| compound | space group | case | method | remark | result |
|---|---|---|---|---|---|
| CH₂ on N-terminated ε-TaN(101̄1) | - | - | rev-vdW-DF2 | - | adsorbate net charge from Bader charge analysis -0.91 e; work function change upon adsorption at one adsorbate per 1.12 nm² -0.08 eV; largest harmonic frequency of the adsorbed species 3016 cm⁻¹ |
| the gas-phase dissociation Ga(SMe)3⁻ → Ga(SMe)2 + SMe⁻ | - | - | ωB97M-V//ωB97X-D3(BJ) | not checked against measurements | dissociation energy (T = 0 K) 2.36 eV |
| Ge–Ge bond rupture on NH₂O⁻ attack in aqueous medium (germanium represented by the cluster Ge(GeH₃)(OH)₂–GeH₃) | - | with 3 extra explicit water molecules and 1 M etchant, via an associative route | LC-ωPBE-D3(BJ)/SMD//B3LYP-D4 | this method missed its lab check; the change with temperature is unreliable; ωB97M-V's barriers for Ge and SiGe are far above those from measured etch rates | log10 of the Eyring rate constant per bond (s⁻¹) at 80 °C and 1 M etchant -0.4 |
| a-InZnO (In:Zn = 1:5) | - | O atom (bonded to 4 Zn; 2.78 Å from the defect) at interstitial H (charge +1; as a hydroxyl; nearest metals Zn at 2.4 Å, Zn at 2.4 Å, Zn at 2.4 Å, Zn at 2.5 Å and Zn at 2.5 Å) | HSE06 on r2SCAN geometries | such values missed their lab check; a learned potential made the glass | ¹⁷O QCC (C_Q) -3.46 MHz |
| interstitial F at the metastable form of the coincidence interface of C54 TiSi2(001) with N-terminated wurtzite AlN(000-1) | - | most stable interstitial site, one solute atom per 0.79 nm², matched at 4:9 surface cells, rotated by 0.1°, AlN strained by 2.5% and 1.9%, with a the shortest axis and c the longest | r2SCAN meta-GGA | not checked against measurements; an idealized interface, with no sites tried inside the AlN; the clean interface may be only metastable | interstitial segregation energy with respect to bulk TiSi₂ (negative if segregation is exothermic) -3.79 eV |
| gaseous Ta(NH2)3 | - | name: triamidotantalum | PBE0-D3(BJ)//ωB97X-D3(BJ) | - | ΔE_elec(triplet − singlet) 0.08 eV |
| aqueous cleavage of the Ge-Si bond of Ge(OSiH3)3-SiH3 (a cluster model of SiGe under its native oxide) by water | - | +3 explicit H2O, pure H2O, associative, not the lowest path found | r2SCAN-D4/SMD//B3LYP-D4 | this method missed its lab check; ωB97M-V's barriers for Ge and SiGe are far above those from measured etch rates | Gibbs energy of activation at 25 °C taken as the largest increase from the reactants or any preceding minimum 175.3 kJ mol⁻¹ |
| reaction 5/2 AlH3(N(CH3)3)(g) + 1/2 [RuF5]2(g) → Ru(s) + 5/2 AlHF2(g) + 5/2 N(CH3)3(g) + 5/2 H2(g) | - | - | ωB97M-V with measured sublimation enthalpies | this method missed its lab check | ΔH_rxn(298 K) -10.22 eV |
| gaseous Ge(NMe2)⁻ | - | triplet, anion of: (dimethylamido)germanium | ωB97X-D3(BJ) | a ground state's spin is unsure | germanium–nitrogen distance 1.941 Å |
| amorphous InGaZnO4 of low density (5.53 g/cm³) | - | O atom (bonded to 1 In, 1 Ga and 2 Zn; 2.69 Å from the defect) at an O vacancy holding two H (charge +2; as one H on metal and a hydroxyl; the missing O was bonded to 1 In and 2 Ga; nearest metals Ga at 1.7 Å, In at 2.2 Å, Ga at 2.5 Å, Zn at 3.0 Å and Ga at 3.5 Å) | r2SCAN meta-GGA | such values missed their lab check; a learned potential made the glass | ¹⁷O QCC (C_Q) 1.24 MHz; electric field gradient asymmetry parameter 0.78 |
| Nb2Se | C2/m | r2SCAN structure, axes b < c < a | HSE06 + Boltzmann transport with a constant mean free path | not checked against measurements | [ρ(B) − ρ(0)]/ρ(0) (orbital, B ⊥ J, mean of three axes, Bλ = 100 T nm) 3.4 %; [ρ(B) − ρ(0)]/ρ(0) (orbital, B ⊥ J, mean of three axes, Bλ = 1000 T nm) 91 %; longitudinal orbital MR (three-axis average, field × mean free path = 100 T nm) 1.7 %; longitudinal orbital MR (three-axis average, field × mean free path = 1000 T nm) 44 % |
| bare Si(100), with buckled dimers (p(2×2)) | - | N atom (bonded to 2 C and Zr) of intact adsorbed ZrCp(NMe2)3, coverage 0.85 per nm² | PBEsol ΔSCF on r2SCAN+rVV10 geometries | not checked against measurements; partly dissociated, with a bond stretched by over 18% | N 1s BE shift vs. N bonded to 2 C and Zr in ZrCp(NMe2)3(g) 0.20 eV |